formula & space group & theory & frequency of the lowest Γ-point optical mode (negative values denote imaginary frequencies) [cm^-1] \\
\hline
CaGeF$_6$ & No. 225 & SevenNet-0 (machine-learned potential) & -52.18 \\